Simulation summary

La2Ir2Al3 (C2/m) | PET-OMAD-S (machine-learned potential) | mean atomic volume: 20 Å³/atom